Computed values

At the r2SCAN ΔSCF level, a Zn atom (neighbours O at 1.90, 1.97 and 2.06 Å; H at 1.63 Å; nearest metal Zn at 2.83 Å; 1.63 Å from the defect) at an O vacancy holding one H (charge +1; as H on metal; the missing O was bonded to 1 Ga and 2 Zn; nearest metals Zn at 1.7 Å, Zn at 1.9 Å, Ga at 2.4 Å, Zn at 2.8 Å and Zn at 2.8 Å) in amorphous Ga-Zn oxide (Ga:Zn = 1:5) (remark: not checked against measurements; a learned potential made the glass; without the cell's charged background, about 0.2 eV higher per unit of positive charge) shows a core-level Zn 2p binding-energy shift (relative to its element's mean in the defect-free film) of 0.50 eV.